Simulation summary

GGA-PBEsol gives the Cu-Pt compound Cu$_{4}$Pt (space group C2/m) (remark: doubtful: it relaxed to a cell whose proportions differ from the given one's by over 8%) a lowest optical phonon at the zone centre (negative if imaginary) of 135.8 cm⁻¹, a resistivity from phonons at 300 K (in the basal plane) of 2.967 μΩ cm, a resistivity from phonons at 300 K (along c) of 2.992 μΩ cm, an electron-phonon coupling constant λ of 0.111 and an electrons' mean free path at 300 K of 31.87 nm.
GGA-PBEsol gives Hg$_{2}$MgSSe$_{2}$ (space group P3m1) a lowest optical phonon at the zone centre (negative if imaginary) of 17.88 cm⁻¹.
GGA-PBEsol gives Hg$_{2}$ZnSeTe$_{2}$ (space group I$\bar{4}$m2) a lowest optical phonon at the zone centre (negative if imaginary) of 23.62 cm⁻¹.
GGA-PBEsol predicts that rubidium silver titanium fluoride (RbAgTiF$_{6}$) (space group P312) (at the lattice parameters of KAgTiF$_{6}$) has a lowest optical phonon at the zone centre (negative if imaginary) of -39.03 cm⁻¹, a mean electronic relative permittivity of 2.414, a long-wavelength refractive index (mean over directions) of 1.554 and a birefringence (extraordinary less ordinary index) of -0.127.